CH3CH2CH2CH adsorbed on Ir(111) was studied in rev-vdW-DF2, where its smallest bond length between C of the adsorbate and Ir of the surface equals 2.09 Å, its smallest bond length between H of the adsorbate and Ir of the surface equals 1.98 Å, its longest C-C bond length in the adsorbate equals 1.53 Å and its intra-adsorbate C–H bond length equals 1.15 Å.